First-principles data

Ra2As6O11 in P1 by DFT-r2SCAN => average Bader volume of Ra 27.9 Å3, average Bader volume of As 18.4 Å3, average Bader volume of O 15.3 Å3
Sn2Mg2La in P4/mmm by DFT-r2SCAN => average Bader volume of La 26.3 Å3, average Bader volume of Mg 9.7 Å3, average Bader volume of Sn 44.2 Å3
PtNi2Sr in R-3m by DFT-r2SCAN => average Bader volume of Sr 19.8 Å3, average Bader volume of Ni 15.7 Å3, average Bader volume of Pt 26.5 Å3
U3ScK2O11 in C2/c by r2SCAN+U => average Bader volume of K 19.1 Å3, average Bader volume of Sc 8.7 Å3, average Bader volume of U 14.3 Å3, average Bader volume of O 14.5 Å3
Sn4SeS5 in C2/m by r2SCAN+rVV10 => average Bader volume of Sn 18.3 Å3, average Bader volume of Se 26.2 Å3, average Bader volume of S 30.9 Å3
PrRhSn in P-62m by DFT-r2SCAN => average Bader volume of Pr 20.4 Å3, average Bader volume of Rh 23.6 Å3, average Bader volume of Sn 23.7 Å3
Ir2Sm5 in C2/c by DFT-r2SCAN => average Bader volume of Sm 24.4 Å3, average Bader volume of Ir 35.7 Å3
Ag2Pd2Mg3 in C2/m by DFT-r2SCAN => average Bader volume of Mg 5.9 Å3, average Bader volume of Pd 26.2 Å3, average Bader volume of Ag 23.1 Å3